DFT results

Ti$_4$GeSi (P4/mcc, #124); DFT-r2SCAN; Ti-3d N(E$_F$) per eV per Ti atom: 0.57; Ge-4s N(E$_F$) per eV per Ge atom: 0.010; Ge-4p N(E$_F$) per eV per Ge atom: 0.070; Si-3p N(E$_F$) per eV per Si atom: 0.069